formula  case  functional  remark  result
amorphous phase of In-Ga-Zn-O with 3:1:1 cation stoichiometry  Zn atom (bonded to 3 O; to 4 O without the defect; 1.61 Å from the defect) at an O vacancy (charge 0; the missing O was bonded to 2 In and 2 Zn; nearest metals Zn at 1.6 Å, Zn at 1.8 Å, In at 1.8 Å, In at 2.5 Å and Zn at 3.7 Å)  HSE06 on r2SCAN geometries  such values missed their lab check; a learned potential made the glass  quadrupole coupling C_Q of ⁶⁷Zn -7.1 MHz
amorphous phase of In-Ga-Zn-O with 2:1:3 cation stoichiometry  Zn atom (bonded to 5 O; to 4 O without the defect; 2.34 Å from the defect) at interstitial H (charge -1; as a hydroxyl; nearest metals Zn at 2.3 Å, Zn at 2.4 Å, Zn at 2.5 Å, Zn at 2.6 Å and In at 2.8 Å)  LAK on r2SCAN geometries  such values missed their lab check; a learned potential made the glass; metals trap two of the electrons, and in HSE06 such forms are almost never as stable as charge +1; includes a lasting rearrangement of the glass  quadrupole coupling C_Q of ⁶⁷Zn 12.9 MHz
amorphous GaZnO_x (Ga/Zn = 1/5)  Zn atom (bonded to 4 O at 1.93 to 2.04 Å), defect-free, quenched sample 6  HSE06 on r2SCAN geometries  such values missed their lab check; a learned potential made the glass  quadrupole coupling C_Q of ⁶⁷Zn 20.9 MHz
amorphous GaZnO_x (Ga/Zn = 2/1)  Zn atom (bonded to 4 O; 1.69 Å from the defect) at an O vacancy (charge +2; the missing O was bonded to 2 Ga and 1 Zn; nearest metals Zn at 1.7 Å, Ga at 2.2 Å, Ga at 2.6 Å, Ga at 3.1 Å and Zn at 3.1 Å)  r2SCAN meta-GGA  such values missed their lab check; a learned potential made the glass; includes a lasting rearrangement of the glass  quadrupole coupling C_Q of ⁶⁷Zn -14.2 MHz; field-gradient asymmetry η 0.77
amorphous phase of In-Ga-Zn-O with 5:1:6 cation stoichiometry  Zn atom (bonded to 4 O; 3.14 Å from the defect) at an O vacancy holding two H (charge +2; as one H on metal and a hydroxyl; the missing O was bonded to 1 In and 2 Zn; nearest metals Zn at 1.9 Å, Zn at 2.0 Å, In at 2.2 Å, Zn at 2.7 Å and Zn at 3.1 Å)  HSE06 on r2SCAN geometries  such values missed their lab check; a learned potential made the glass  quadrupole coupling C_Q of ⁶⁷Zn 29.5 MHz
amorphous In-Zn oxide (In:Zn = 1:3)  Zn atom (bonded to 4 O; 3.62 Å from the defect) at an O vacancy (charge +2; the missing O was bonded to 4 Zn; nearest metals Zn at 1.5 Å, Zn at 1.9 Å, Zn at 2.8 Å, Zn at 2.9 Å and Zn at 3.0 Å)  LAK on r2SCAN geometries  such values missed their lab check; a learned potential made the glass; includes a lasting rearrangement of the glass  quadrupole coupling C_Q of ⁶⁷Zn -8.1 MHz
amorphous In-Ga-Zn oxide (In:Ga:Zn = 2:1:2)  Zn atom (bonded to 4 O; to 5 O without the defect; 3.37 Å from the defect) at an O vacancy (charge +2; the missing O was bonded to 2 In, 1 Ga and 1 Zn; nearest metals Ga at 1.6 Å, Zn at 2.1 Å, In at 2.6 Å, In at 2.8 Å and Zn at 3.4 Å)  HSE06 on r2SCAN geometries  such values missed their lab check; a learned potential made the glass  quadrupole coupling C_Q of ⁶⁷Zn 29.0 MHz
amorphous phase of In-Ga-Zn-O with 1:4:1 cation stoichiometry  Zn atom (bonded to 4 O at 1.94 to 2.01 Å), defect-free, quenched sample 8  r2SCAN meta-GGA  such values missed their lab check; a learned potential made the glass  quadrupole coupling C_Q of ⁶⁷Zn 14.6 MHz; field-gradient asymmetry η 0.15